Simulation summary

Crystal, Symmetry, Method, Result
As2W, "C2/m, No. 12", DFT (PBEsol), compression modulus 164 GPa
Be2InLiTe4, "Pc, No. 7", HSE06 hybrid DFT, total magnetic moment per atom 0.00 μ_B/atom